Calculated properties

CHCHCHCHCCH* dissociation to CHCHCCHCCH* + H* at the (100) surface of iridium | harmonic transition-state theory on optB88-vdW//rev-vdW-DF2 (remark: the same calculation in rev-vdW-DF2 missed its lab check on barriers) | log10(k1/s⁻¹), forward step, T = 200 °C: 6.6 | log10(k1/s⁻¹), forward step, T = 300 °C: 7.8 | log10(k1/s⁻¹), forward step, T = 400 °C: 8.7 | base-10 logarithm of the per-site reverse rate constant in s⁻¹ at 300 °C and unit coverages: 6.0